Simulation summary

Formula, Space group, System, Theory, Result
CuRuMg2As2, "P4/nmm, #129", NM calculation, r2SCAN+rVV10, formation energy -0.44 eV per atom
EuLiCl3, "R3c, #161", -, r2SCAN+rVV10, maximum on-site magnetic moment 6.87 Bohr magnetons; net magnetization 0.70 T; FM stabilisation energy against the most favourable competing order 1 meV per magnetic atom